Crystal; Space group; System; Method; Average outward displacement of the defect's nearest neighbors [Å]; Maximum host-atom displacement [Å]
orthorhombic ZnHg3S2Se2; #35; neutral Hg-on-Zn antisite defect, supercell of 32 atoms; r2SCAN; 0.189; 0.232